Computed values

Crystal; System; Method; Remark; C_Q(⁷¹Ga) [MHz]; Quadrupole asymmetry parameter η
amorphous InGaZnO4 (cooled at 270 K/ps); "Ga atom (bonded to 5 O; 3.70 Å from the defect) at an O vacancy (charge 0; the missing O was bonded to 1 In and 3 Zn; nearest metals In at 1.4 Å, Zn at 1.7 Å, Zn at 2.1 Å, Zn at 2.4 Å and Ga at 3.7 Å)"; DFT (r2SCAN); "such values missed their lab check; a learned potential made the glass"; -20.4; 0.87